DFT results

Ge(100)-(2×1), with one H on each dimer atom, gain peak (mostly the umbrella of CH3 bonded to N) in the infrared difference spectrum (after less before, reacting groups only, field normal to the surface, 20 cm-1 line width) of the step Ge-H* + Hf(NMe2)4 → Ge-Hf(NMe2)3* + HNMe2, 1.3 nm² cell; r2SCAN+rVV10 (remark: the product may have lower forms); harmonic wavenumber 1459 cm-1